First-principles data

- PdAu5Cu4 (Cmmm): r2SCAN+D3(BJ) DOS near E_F (about ±0.4 eV) 0.261 states/eV per atom, Au₃Cu₂–Pd₃Cu₂ mixing energy (I4/mmm endmembers as reference) -29.47 meV per atom
- Cr₂CoSe₄(110) surface (C2/m, monoclinic), 3.4 Å film: HSE06 maximum spin magnetic moment on a single atom 3.217 μB
- thallium monochloride(001) surface (Fm3̄m, cubic), 12.7 Å film: TM IP 5.47 eV
- Sn₂Si₇C (R3m, rhombohedral), neutral Sn vacancy (next to 3 C and 1 Si), 40-atom cell: r2SCAN+rVV10+SOC DOS near E_F (about ±0.4 eV) 0.163 states/eV per atom
- D024 Pd₃Zr(0001) surface (P6₃/mmc, hexagonal), 20.7 Å film: PBEsol DOS near E_F (about ±0.2 eV) 0.190 states/eV per atom
- MoTiW₂Te₈ (Pmm2, orthorhombic), neutral Te self-interstitial, 24-atom cell, from the pure elements: rVV10 (remark: doubtful: a reported test of magnetic order or of stability may not show what is said of it) E_f 2.56 eV
- NiCo₃ (P6₃/mmc, hexagonal), neutral Co vacancy, 24-atom cell: HSE06 (remark: doubtful: the cells may be in different spin or electronic states, so their differences needn't come from the stated change) DOS near E_F (about ±0.4 eV) 0.303 states/eV per atom, spin polarization around the Fermi energy -37.54 %, total spin magnetic moment of the cell 37.42 μB, maximum spin magnetic moment on a single atom 2.131 μB
- AgMn₃N (P4̄m2, tetragonal), neutral N vacancy, 30-atom cell: HSE06 DOS near E_F (about ±0.4 eV) 0.266 states/eV per atom, total spin magnetic moment of the cell 0.001 μB, maximum spin magnetic moment on a single atom 3.993 μB
- Cr₃V (P4/mmm, tetragonal): HSEsol DOS near E_F (about ±0.4 eV) 0.418 states/eV per atom
- GaInAg₂Y₄(112̄0) surface (R3̄m, rhombohedral), 10.2 Å film: r2SCAN average nearest-neighbor distance 3.046 Å, distance between the top and bottom atomic planes of the slab 8.243 Å, minimum interatomic distance 2.936 Å
- Rh₄Fe (I4/mmm, tetragonal): PBEsol+DMFT (remark: not the ground state) largest persistent d-electron local moment in the paramagnet 2.391 μB, largest instantaneous d-shell moment m_inst 2.731 μB
- Al₄Se₃SCl₄ (P3m1, trigonal): rev-vdW-DF2 cell volume per atom 25.3 Å3/atom
- manganese mononitride (I4/mmm, tetragonal), Ga-for-Mn substitution, 1 in 16: PBEsol+DMFT largest persistent d-electron local moment in the paramagnet 3.406 μB, largest instantaneous d-shell moment m_inst 3.635 μB
- Fe₂Ru₂V₃ (R3̄m, rhombohedral): PBEsol net magnetic moment μ 0.27 μ_B/atom
- BaSrNi2Zn2Ge4 (C222): PBEsol DOS near E_F (about ±0.4 eV) 0.499 states/eV per atom, G_Hill 34.30 GPa, Young's modulus (Voigt–Reuss–Hill average) 89.38 GPa, max. Γ phonon freq. (computed cell) 231.7 cm⁻¹, SrNiZnGe₂–BaNiZnGe₂ mixing energy (I4̄m2 endmembers as reference) 5.369 meV per atom, ν_H 0.303
- Ni₃ZrGe₂ (P6₃/mmc, hexagonal), neutral Zr vacancy, 36-atom cell: LDA DOS near E_F (about ±0.4 eV) 0.631 states/eV per atom